DFT results

| compound | symmetry | case | functional | remark | result |
|---|---|---|---|---|---|
| La7Ni16 | I-42m | r2SCAN structure | r²SCAN + spin-orbit coupling + Boltzmann transport with a constant mean free path | the same calculation in r2SCAN missed its lab check | single-band carrier concentration at 295 K from the absolute value of the mean RH 1.56 ×10²² cm⁻³; Hall mobility at 295 K divided by the mean free path in nm 1.21 cm2/V·s |
| lanthanum nickel carbide | Amm2 | r2SCAN-optimized geometry with lattice parameters a < b < c | HSE06 + Boltzmann transport with a constant mean free path | the same calculation in r2SCAN missed its lab check; so anisotropic that a polycrystal's value can lie far from the mean | single-band carrier concentration at 295 K from the absolute value of the mean RH 5.86 ×10²² cm⁻³; Hall mobility at 295 K divided by the mean free path in nm 0.582 cm2/V·s |
| LaAu2Si2 | I4/mmm | r2SCAN structure | HSE06 + Boltzmann transport with a constant mean free path | the same calculation in r2SCAN missed its lab check | single-band carrier concentration at 295 K from the absolute value of the mean RH 1.80 ×10²² cm⁻³; Hall mobility at 295 K divided by the mean free path in nm 1.99 cm2/V·s |
| L12 In₃Y | - | crystal structure from r2SCAN | r²SCAN + Boltzmann transport with a constant mean free path | this method missed its lab check | single-band carrier concentration at 295 K from the absolute value of the mean RH 6.41 ×10²² cm⁻³; Hall mobility at 295 K divided by the mean free path in nm 0.865 cm2/V·s |
| Lu₅Si₃ | P6₃/mcm | crystal structure from r2SCAN | LAK + Boltzmann transport with a constant mean free path | the same calculation in r2SCAN missed its lab check | single-band carrier concentration at 295 K from the absolute value of the mean RH 0.556 ×10²² cm⁻³; Hall mobility at 295 K divided by the mean free path in nm 3.14 cm2/V·s |
| Pt₅La | P6/mmm | crystal structure from r2SCAN | PBEsol + Boltzmann transport with a constant mean free path | the same calculation in r2SCAN missed its lab check; so anisotropic that a polycrystal's value can lie far from the mean | single-band carrier concentration at 295 K from the absolute value of the mean RH 5.45 ×10²² cm⁻³; Hall mobility at 295 K divided by the mean free path in nm 1.09 cm2/V·s |
| Pd₃Li₂B | P4₃32 | crystal structure from r2SCAN | HSE06 + Boltzmann transport with a constant mean free path | the same calculation in r2SCAN missed its lab check | single-band carrier concentration at 295 K from the absolute value of the mean RH 0.882 ×10²² cm⁻³; Hall mobility at 295 K divided by the mean free path in nm 2.97 cm2/V·s |
| Pd₂As | Cmc2₁ | r²SCAN meta-GGA geometry, axes labelled b, c, a from longest to shortest | HSE06 + Boltzmann transport with a constant mean free path | the same calculation in r2SCAN missed its lab check | single-band carrier concentration at 295 K from the absolute value of the mean RH 2.08 ×10²² cm⁻³; Hall mobility at 295 K divided by the mean free path in nm 1.09 cm2/V·s |
| Tl₄Ba | C2/m | structure optimized with r2SCAN, axes chosen so that a > c > b | LAK + Boltzmann transport with a constant mean free path | the same calculation in r2SCAN missed its lab check | single-band carrier concentration at 295 K from the absolute value of the mean RH 1.29 ×10²² cm⁻³; Hall mobility at 295 K divided by the mean free path in nm 1.75 cm2/V·s |
| InAgLi₂ | F-43m | crystal structure from r2SCAN | PBEsol + Boltzmann transport with a constant mean free path | the same calculation in r2SCAN missed its lab check | single-band carrier concentration at 295 K from the absolute value of the mean RH 9.48 ×10²² cm⁻³; Hall mobility at 295 K divided by the mean free path in nm 0.672 cm2/V·s |
| CuLa₂Ge₆ | Amm2 | r2SCAN-optimized geometry with lattice parameters b < a < c | r²SCAN + spin-orbit coupling + Boltzmann transport with a constant mean free path | the same calculation in r2SCAN missed its lab check; so anisotropic that a polycrystal's value can lie far from the mean | single-band carrier concentration at 295 K from the absolute value of the mean RH 0.611 ×10²² cm⁻³; Hall mobility at 295 K divided by the mean free path in nm 3.97 cm2/V·s |
| ZrPtGa | P-62m | r2SCAN structure | LAK + Boltzmann transport with a constant mean free path | the same calculation in r2SCAN missed its lab check; so anisotropic that a polycrystal's value can lie far from the mean; numerically unsure, as it hardly conducts in one direction | single-band carrier concentration at 295 K from the absolute value of the mean RH 0.881 ×10²² cm⁻³ |
| Au₃Ca₅ | I4/mcm | crystal structure from r2SCAN | PBEsol + Boltzmann transport with a constant mean free path | the same calculation in r2SCAN missed its lab check | single-band carrier concentration at 295 K from the absolute value of the mean RH 0.962 ×10²² cm⁻³; Hall mobility at 295 K divided by the mean free path in nm 2.71 cm2/V·s |
| transjordanite (dinickel phosphide) | - | crystal structure from r2SCAN | PBEsol + Boltzmann transport with a constant mean free path | the same calculation in r2SCAN missed its lab check | single-band carrier concentration at 295 K from the absolute value of the mean RH 4.14 ×10²² cm⁻³; Hall mobility at 295 K divided by the mean free path in nm 1.32 cm2/V·s |
| PdLi₂Sb | F-43m | crystal structure from r2SCAN | LAK + Boltzmann transport with a constant mean free path | the same calculation in r2SCAN missed its lab check | single-band carrier concentration at 295 K from the absolute value of the mean RH 2.43 ×10²² cm⁻³; Hall mobility at 295 K divided by the mean free path in nm 2.19 cm2/V·s |
| Al₂PtHf₆ | P-62m | crystal structure from r2SCAN | r²SCAN + spin-orbit coupling + Boltzmann transport with a constant mean free path | the same calculation in r2SCAN missed its lab check; so anisotropic that a polycrystal's value can lie far from the mean | single-band carrier concentration at 295 K from the absolute value of the mean RH 1.31 ×10²² cm⁻³; Hall mobility at 295 K divided by the mean free path in nm 3.28 cm2/V·s |
| bcc lithium metal | - | crystal structure from r2SCAN | r²SCAN + Boltzmann transport with a constant mean free path | this method missed its lab check | single-band carrier concentration at 295 K from the absolute value of the mean RH 4.76 ×10²² cm⁻³; Hall mobility at 295 K divided by the mean free path in nm 1.36 cm2/V·s |
| C15 Pt₂Y | - | crystal structure from r2SCAN | LAK + Boltzmann transport with a constant mean free path | the same calculation in r2SCAN missed its lab check | single-band carrier concentration at 295 K from the absolute value of the mean RH 2.54 ×10²² cm⁻³; Hall mobility at 295 K divided by the mean free path in nm 1.40 cm2/V·s |
| TlCuSe2 | I-42d | r2SCAN structure | HSE06 + Boltzmann transport with a constant mean free path | the same calculation in r2SCAN missed its lab check; its Fermi surface is small, so slight doping could change this greatly; it has a gap, or nearly one, in some functional, so may be no metal | single-band carrier concentration at 295 K from the absolute value of the mean RH 0.000515 ×10²² cm⁻³; Hall mobility at 295 K divided by the mean free path in nm 19.6 cm2/V·s |
| Sn₃Ca | Pm-3m | crystal structure from r2SCAN | HSE06 + Boltzmann transport with a constant mean free path | the same calculation in r2SCAN missed its lab check; the lattice has imaginary phonons at 295 K in one or more functionals | single-band carrier concentration at 295 K from the absolute value of the mean RH 1.63 ×10²² cm⁻³; Hall mobility at 295 K divided by the mean free path in nm 1.94 cm2/V·s |
| LuNiC2 | Amm2 | r2SCAN structure, axes a < b < c | r²SCAN + spin-orbit coupling + Boltzmann transport with a constant mean free path | the same calculation in r2SCAN missed its lab check; the lattice has imaginary phonons at 295 K in one or more functionals; so anisotropic that a polycrystal's value can lie far from the mean | single-band carrier concentration at 295 K from the absolute value of the mean RH 0.805 ×10²² cm⁻³; Hall mobility at 295 K divided by the mean free path in nm 3.69 cm2/V·s |
| Ni₁₂BaB₆ | R-3m | crystal structure from r2SCAN | HSE06 + Boltzmann transport with a constant mean free path | the same calculation in r2SCAN missed its lab check | single-band carrier concentration at 295 K from the absolute value of the mean RH 7.37 ×10²² cm⁻³; Hall mobility at 295 K divided by the mean free path in nm 0.486 cm2/V·s |
| CoNb₄Si | P4/mcc | crystal structure from r2SCAN | r²SCAN + spin-orbit coupling + Boltzmann transport with a constant mean free path | the same calculation in r2SCAN missed its lab check | single-band carrier concentration at 295 K from the absolute value of the mean RH 3.02 ×10²² cm⁻³; Hall mobility at 295 K divided by the mean free path in nm 1.24 cm2/V·s |
| PbSc₃C | Pm-3m | crystal structure from r2SCAN | r²SCAN + Boltzmann transport with a constant mean free path | this method missed its lab check | single-band carrier concentration at 295 K from the absolute value of the mean RH 1.46 ×10²² cm⁻³; Hall mobility at 295 K divided by the mean free path in nm 2.12 cm2/V·s |
| Pb₃CuHf₅ | P6₃/mcm | crystal structure from r2SCAN | HSE06 + Boltzmann transport with a constant mean free path | the same calculation in r2SCAN missed its lab check; may not be converged; so anisotropic that a polycrystal's value can lie far from the mean | single-band carrier concentration at 295 K from the absolute value of the mean RH 27.5 ×10²² cm⁻³; Hall mobility at 295 K divided by the mean free path in nm 0.117 cm2/V·s |
| SnNiSc | Pnma | r2SCAN-optimized geometry with lattice parameters b < a < c | r²SCAN + spin-orbit coupling + Boltzmann transport with a constant mean free path | the same calculation in r2SCAN missed its lab check; so anisotropic that a polycrystal's value can lie far from the mean | single-band carrier concentration at 295 K from the absolute value of the mean RH 1.72 ×10²² cm⁻³; Hall mobility at 295 K divided by the mean free path in nm 2.02 cm2/V·s |
| Hg₂Rb | Imma | r2SCAN-optimized geometry with lattice parameters a < b < c | HSE06 + Boltzmann transport with a constant mean free path | the same calculation in r2SCAN missed its lab check | single-band carrier concentration at 295 K from the absolute value of the mean RH 3.03 ×10²² cm⁻³; Hall mobility at 295 K divided by the mean free path in nm 0.945 cm2/V·s |
| Ir₃HfB₄ | P6₃/m | crystal structure from r2SCAN | HSE06 + Boltzmann transport with a constant mean free path | the same calculation in r2SCAN missed its lab check; so anisotropic that a polycrystal's value can lie far from the mean | single-band carrier concentration at 295 K from the absolute value of the mean RH 1.69 ×10²² cm⁻³; Hall mobility at 295 K divided by the mean free path in nm 1.79 cm2/V·s |
| barium disilicide | P6/mmm | crystal structure from r2SCAN | r²SCAN + Boltzmann transport with a constant mean free path | this method missed its lab check; the lattice has imaginary phonons at 295 K in one or more functionals; the bands' parts of the mean Hall coefficient nearly cancel, so unequal scattering could change even its sign; so anisotropic that a polycrystal's value can lie far from the mean | single-band carrier concentration at 295 K from the absolute value of the mean RH 12.0 ×10²² cm⁻³; Hall mobility at 295 K divided by the mean free path in nm 0.422 cm2/V·s |
| ReZrSi | P-62m | crystal structure from r2SCAN | r²SCAN + Boltzmann transport with a constant mean free path | this method missed its lab check; so anisotropic that a polycrystal's value can lie far from the mean | single-band carrier concentration at 295 K from the absolute value of the mean RH 0.355 ×10²² cm⁻³; Hall mobility at 295 K divided by the mean free path in nm 4.73 cm2/V·s |
| Sn₂Ni₄Ca | I4/mcm | crystal structure from r2SCAN | r²SCAN + Boltzmann transport with a constant mean free path | this method missed its lab check; so anisotropic that a polycrystal's value can lie far from the mean | single-band carrier concentration at 295 K from the absolute value of the mean RH 2.27 ×10²² cm⁻³; Hall mobility at 295 K divided by the mean free path in nm 1.72 cm2/V·s |
| θ-CuAl2 | I4/mcm | r2SCAN structure | r²SCAN + Boltzmann transport with a constant mean free path | this method missed its lab check; the bands' parts of the mean Hall coefficient nearly cancel, so unequal scattering could change even its sign | single-band carrier concentration at 295 K from the absolute value of the mean RH 10.4 ×10²² cm⁻³; Hall mobility at 295 K divided by the mean free path in nm 0.766 cm2/V·s |